BiMnSbTe4 (#160), two-dimensional structure, 1 layer
functional: SCAN
remark: doubtful: it includes the strain energy of another functional's geometry
E_f: -0.2 eV/atom

CsF4H2K (#97)
functional: SevenNet-0 (machine-learned potential)
E_f: -2.3 eV/atom

As3Ga2In (#44)
functional: r2SCAN+D3(BJ)-ATM
E_f: -0.4 eV/atom

BrIIn2 (#38)
functional: r2SCAN+rVV10
remark: doubtful: it includes the strain energy of another functional's geometry
E_f: -0.8 eV/atom